Computed values

At the rev-vdW-DF2 on r2SCAN+rVV10 geometries level, the reaction Hf-O + H2S → Hf-SH + H-O of one molecule with one Hf-O bond in amorphous HfSiO4 (at one 1.97 Å bond picked for a low product, with the attacked Hf bonded to 6 O, and the leaving O to 2 Hf at an angle of 107° to the bond) (remark: not checked against measurements; a learned potential made the glass; other bonds change too; the search is unsure in glasses with a metal) shows an energy of the molecule beside the bond before it reacts (relative to the free gas and the empty glass) of -0.85 eV.

At the PBE0-D3(BJ) on r2SCAN+rVV10 geometries level, the reaction Ge-O + HCl → Ge-Cl + H-O of one molecule with one Ge-O bond in non-crystalline GeO2 (at one 1.74 Å bond picked as typical, with the attacked Ge bonded to 4 O, and the leaving O to 2 Ge at an angle of 126° to the bond) (remark: not checked against measurements; a learned potential made the glass) shows an energy of the molecule beside the bond before it reacts (relative to the free gas and the empty glass) of -0.14 eV.

According to PBE0-D3(BJ) on r2SCAN+rVV10 geometries, the reaction Si-C + HBr → Si-Br + H-C of one molecule with one Si-C bond in a-SiC:H (42 at.% H, Si40C44H60) (at one 1.92 Å bond picked as typical, with the attacked Si bonded to 4 C, and the leaving C to 2 H and 2 Si at angles of 103°, 109° and 120° to the bond) (remark: not checked against measurements; the glass is a bond-switching model) has an energy of the molecule beside the bond before it reacts (relative to the free gas and the empty glass) of 2.74 eV.

According to r2SCAN+rVV10, the reaction Si-H + HCl → Si-Cl + H2 of one molecule with one Si-H bond in hydrogenated amorphous silicon carbonitride (SiCN:H) with 21% H (modelled as Si46N32C26H28) (at one 1.5 Å bond picked as typical, with the attacked Si bonded to H at 1.50, C at 1.82, C at 1.84 and C at 1.88 Å, and the leaving H to 1 Si) (remark: not checked against measurements; the glass is a bond-switching model; other bonds change too; this glass's gap and easiest reactions may be those of defects) has an energy of the molecule beside the bond before it reacts (relative to the free gas and the empty glass) of 0.71 eV.

According to rev-vdW-DF2 on r2SCAN+rVV10 geometries, the reaction Si-C + CH3OH → Si-OCH3 + H-C of one molecule with one Si-C bond in H-free amorphous silicon oxycarbide with 9 at.% C (Si42C10O64 model) (at one 1.93 Å bond picked as typical, with the attacked Si bonded to 2 O and 2 C, and the leaving C to 4 Si at angles of 109°, 113° and 117° to the bond) (remark: not checked against measurements; the glass is a bond-switching model; other bonds change too) has an energy of the molecule beside the bond before it reacts (relative to the free gas and the empty glass) of -0.70 eV.

According to rev-vdW-DF2 on r2SCAN+rVV10 geometries, the reaction Ti-O + H2 → Ti-H + H-O of one molecule with one Ti-O bond in non-crystalline SrTiO3 (at one 1.99 Å bond picked as typical, with the attacked Ti bonded to 5 O, and the leaving O to 2 Ti and 2 Sr at angles of 86°, 97° and 101° to the bond) (remark: not checked against measurements; a learned potential made the glass; the search is unsure in glasses with a metal) has an energy of the molecule beside the bond before it reacts (relative to the free gas and the empty glass) of 0.58 eV.

According to rev-vdW-DF2 on r2SCAN+rVV10 geometries, the reaction Si-C + H2S → Si-SH + H-C of one molecule with one Si-C bond in SiOCN (amorphous, 11 at% H, model formula Si40O40N18C10H14) (at one 2.03 Å bond picked for a low transition state, with the attacked Si bonded to 1 O, 1 N and 2 C, and the leaving C to 4 Si at angles of 99°, 115° and 116° to the bond) (remark: not checked against measurements; the glass is a bond-switching model) has an energy of the molecule beside the bond before it reacts (relative to the free gas and the empty glass) of -0.55 eV.

According to r2SCAN+rVV10, the reaction Si-C + CH3OH → Si-OCH3 + H-C of one molecule with one Si-C bond in carbon-bridged OSG (SiCOH) with bridging CH2:O = 1:3 (model Si32C16O48H32) (at one 1.86 Å bond picked as typical, with the attacked Si bonded to 2 O and 2 C, and the leaving C to 2 H and 2 Si at angles of 108°, 110° and 118° to the bond) (remark: not checked against measurements; the glass is a bond-switching model) has an energy of the molecule beside the bond before it reacts (relative to the free gas and the empty glass) of -0.62 eV.

According to r2SCAN+rVV10, the reaction Si-O + H2 → Si-H + H-O of one molecule with one Si-O bond in non-crystalline Al2SiO5 (at one 1.61 Å bond picked for a low product, with the attacked Si bonded to 4 O, and the leaving O to 1 Si and 1 Al at an angle of 113° to the bond) (remark: not checked against measurements; a learned potential made the glass; other bonds change too; the search is unsure in glasses with a metal) has an energy of the molecule beside the bond before it reacts (relative to the free gas and the empty glass) of -0.18 eV.

According to rev-vdW-DF2 on r2SCAN+rVV10 geometries, the reaction Ta-O + H2S → Ta-SH + H-O of one molecule with one Ta-O bond in non-crystalline Ta2O5 (at one 2.02 Å bond picked as typical, with the attacked Ta bonded to 6 O, and the leaving O to 2 Ta at an angle of 167° to the bond) (remark: not checked against measurements; a learned potential made the glass; other bonds change too; the search is unsure in glasses with a metal) has an energy of the molecule beside the bond before it reacts (relative to the free gas and the empty glass) of 1.10 eV.

According to PBE0-D3(BJ) on r2SCAN+rVV10 geometries, the reaction P-O + H2S → P-SH + H-O of one molecule with one P-O bond in BPSG dielectric containing three boron and two phosphorus atoms per 14 silicon atoms (represented by Si28B6P4O75) (at one 1.57 Å bond picked for a low transition state and for a low product, with the attacked P bonded to 4 O, and the leaving O to 1 P and 1 Si at an angle of 151° to the bond) (remark: not checked against measurements; the glass is a bond-switching model) has an energy of the molecule beside the bond before it reacts (relative to the free gas and the empty glass) of -0.34 eV.

According to r2SCAN+rVV10, the reaction Si-O + HCl → Si-Cl + H-O of one molecule with one Si-O bond in densified a-SiO2 (at one 1.62 Å bond picked as typical, with the attacked Si bonded to 4 O, and the leaving O to 2 Si at an angle of 137° to the bond) (remark: not checked against measurements; the glass is a bond-switching model) has an energy of the molecule beside the bond before it reacts (relative to the free gas and the empty glass) of 1.33 eV.

At the r2SCAN+rVV10 level, the reaction Zn-O + H2O → Zn-OH + H-O of one molecule with one Zn-O bond in non-crystalline ZnSnO3 (at one 2 Å bond picked for a low transition state, with the attacked Zn bonded to 4 O, and the leaving O to 2 Zn and 1 Sn at angles of 97° and 125° to the bond) (remark: not checked against measurements; a learned potential made the glass; other bonds change too; the search is unsure in glasses with a metal; includes a lasting rearrangement of the glass) shows an energy of the molecule beside the bond before it reacts (relative to the free gas and the empty glass) of -0.38 eV.

According to rev-vdW-DF2 on r2SCAN+rVV10 geometries, the reaction Si-O + HF → Si-F + H-O of one molecule with one Si-O bond in non-crystalline Y2Si2O7 (at one 1.64 Å bond picked as typical, with the attacked Si bonded to 4 O, and the leaving O to 2 Si at an angle of 134° to the bond) (remark: not checked against measurements; a learned potential made the glass; other bonds change too; the search is unsure in glasses with a metal) has an energy of the molecule beside the bond before it reacts (relative to the free gas and the empty glass) of 0.98 eV.